Computed values

At the MACE-MPA-0 (machine-learned potential) level, Fe3CoPdNi [Amm2] shows a shear modulus (Hill average) of 63.38 GPa, a Young's modulus (Hill average) of 167.8 GPa, a Poisson's ratio (Hill average) of 0.324, a longitudinal speed of sound in a polycrystal of 5.259 km/s, a transverse speed of sound in a polycrystal of 2.686 km/s and an elastic Debye temperature of 387.7 K. According to PBE, ordered Sc0.8In0.2N [I4/mmm] has a shear modulus (Hill average) of 133.8 GPa, a Young's modulus (Hill average) of 324.9 GPa, an elastic constant C11 of 390.9 GPa, an elastic constant C12 of 72.29 GPa and an elastic constant C13 of 112.6 GPa. According to PET-OMat-S (machine-learned potential), Sn2Si5C [P-42m] has a shear modulus (Hill average) of 31.79 GPa, a Young's modulus (Hill average) of 84.27 GPa, a highest zone-centre vibration of the computed cell of 541.9 cm⁻¹, a Poisson's ratio (Hill average) of 0.326, a Vickers hardness (empirical estimate) of 4.800 GPa and a longitudinal speed of sound in a polycrystal of 5.585 km/s. At the SevenNet-0 (machine-learned potential) level, BiGaO3 [R32] shows a shear modulus (Hill average) of 43.27 GPa, a Young's modulus (Hill average) of 118.5 GPa, an elastic constant C11 of 247.8 GPa, an elastic constant C12 of 145.8 GPa, an elastic constant C13 of 108.8 GPa and an elastic constant C33 of 172.6 GPa. At the GFN1-xTB (tight binding) level, B1 GaAs shows a shear modulus (Hill average) of 25.48 GPa, a Young's modulus (Hill average) of 68.13 GPa, an elastic constant C11 of 130.2 GPa, an elastic constant C12 of 39.41 GPa, an elastic constant C44 of 16.95 GPa and a Poisson's ratio (Hill average) of 0.337. As measured, GaAs (F-43m) has a Young's modulus of 117 GPa and a Poisson's ratio of 0.24. As measured, GaAs (phase not stated) has a shear modulus of 46.6 GPa (isotropic average). According to SevenNet-l3i5 (machine-learned potential), CuInY2 [P4/mmm] has a shear modulus (Hill average) of 22.20 GPa, a Young's modulus (Hill average) of 59.78 GPa, an energy of mixing from YCu and YIn in the Pm-3m structure of 41.85 meV/atom, a Poisson's ratio (Hill average) of 0.346, a longitudinal speed of sound in a polycrystal of 3.953 km/s and a transverse speed of sound in a polycrystal of 1.918 km/s. At the MACE-MPA-0 (machine-learned potential) level, PbSn2O4 [P4_2/mbc] shows a shear modulus (Hill average) of 13.49 GPa, a Young's modulus (Hill average) of 36.53 GPa, an elastic constant C11 of 45.00 GPa, an elastic constant C12 of 39.48 GPa, an elastic constant C13 of 30.57 GPa and an elastic constant C33 of 95.91 GPa. At the PBEsol level, ordered In0.5Al0.5P0.25As0.75 [Pmm2] shows a shear modulus (Hill average) of 33.73 GPa, a Young's modulus (Hill average) of 86.63 GPa, a Poisson's ratio (Hill average) of 0.284, a Vickers hardness (empirical estimate) of 5.094 GPa, a longitudinal speed of sound in a polycrystal of 4.966 km/s and a transverse speed of sound in a polycrystal of 2.728 km/s. At the PET-OMat-S (machine-learned potential) level, CuAuNi2Fe2 [Pm] shows a shear modulus (Hill average) of 50.57 GPa, a Young's modulus (Hill average) of 136.8 GPa and a Poisson's ratio (Hill average) of 0.352. At the PET-OMAD-S+D3(BJ) (machine-learned potential) level, ordered W0.5Mo0.5STe [Cm] shows a shear modulus (Hill average) of 53.11 GPa, a Young's modulus (Hill average) of 133.0 GPa and a Poisson's ratio (Hill average) of 0.252. According to PET-OMat-S (machine-learned potential), PbSn3Ba4S8 [P1] has a shear modulus (Hill average) of 10.92 GPa, a Young's modulus (Hill average) of 28.28 GPa, a highest zone-centre vibration of the computed cell of 258.4 cm⁻¹, an energy of mixing from BaSnS2 and BaPbS2 in the P21/c structure of 1.816 meV/atom, a Poisson's ratio (Hill average) of 0.294 and a longitudinal speed of sound in a polycrystal of 2.875 km/s. At the PBE level, CsNaF2 [R-3m] shows a shear modulus (Hill average) of 10.16 GPa, a Young's modulus (Hill average) of 27.15 GPa, an elastic constant C11 of 38.01 GPa, an elastic constant C12 of 25.56 GPa and an elastic constant C13 of 17.31 GPa.